{"compound": "monoclinic gallia", "system": "B-on-Ga substitution, 4i site, CN = 4 (O), mean d = 1.85 Å", "method": "r²SCAN", "Bader charge on B for defect charge state q = 0 [e]": 2.42}
{"compound": "hafnium orthosilicate", "space_group": "I41/amd", "system": "B interstitial", "method": "r²SCAN", "Bader charge on B for defect charge state q = +3 [e]": 2.43, "Bader charge on B for defect charge state q = +1 [e]": 0.99, "Bader charge on B for defect charge state q = -1 [e]": -0.37, "Bader charge on B for defect charge state q = -2 [e]": -0.77, "Bader charge on B for defect charge state q = -3 [e]": -1.10}